Computed values

[rev-vdW-DF2] ZrMoTe4 [Cm], sheet, 1 layer: E_vac − EF = 5.20 eV